{"formula": "amorphous InGaZnO4 generated with a cooling rate of 3 K/ps", "case": "In atom (with a share of the trapped electrons; neighbours O at 2.21, 2.25, 2.28, 2.28 and 2.35 Å; nearest metal Ga at 2.81 Å; 1.78 Å from the defect) at an O vacancy (charge 0; the missing O was bonded to 2 In and 1 Ga; nearest metals Ga at 1.6 Å, In at 1.8 Å, In at 2.4 Å, Ga at 3.3 Å and Zn at 3.4 Å)", "xc": "DFT (r2SCAN)", "remark": "a learned potential made the glass", "gain of s electrons in the atom's sphere (relative to the same atom without the defect)": 0.09}